| Crystal | Space group | System | Method | Result |
|---|---|---|---|---|
| GeSbS3 | R-3 | same cell size and shape as GeSbSe3 | HSEsol | calculated VBM–CBM gap 1.0 eV |
| Ba4AsSe2Cl | P2/m | - | r²SCAN | hole conductivity effective mass (directional harmonic mean) 0.526 mₑ |
| Hf2Sn3S4Se6 | P3m1 | - | r2SCAN+D3(BJ) | ΔH_f -1.0 eV per atom |
| LiTiRhSi | F-43m | - | PET-OMAD-S (machine-learned potential) | ΔH_f -0.8 eV per atom |